1. monoclinic Y6Ge3Se2S (C2/m, monoclinic): DFT (PBEsol) DOS near E_F (about ±0.4 eV) 0.291 states/eV per atom
2. Ti2MoNi (P4/mmm): DFT (r2SCAN) calculated band gap E_g 0.00 eV
3. Ruddlesden-Popper Ba2SnO4 (I4/mmm), +1.5% uniaxial strain along [100]: PET-MAD-S 1.6 (machine-learned potential) orientation-averaged phonon thermal conductivity at 300 K 5.760 W/mK, κ_L (⊥ c, 300 K) 6.284 W/mK, c-axis lattice thermal conductivity at 300 K 4.711 W/mK, mean κ_lat of the monoisotopic crystal at T = 300 K 5.791 W/mK
4. tetragonal CoNiCu (P4mm, tetragonal): DFT (r2SCAN) E_f 0.08 eV atom⁻¹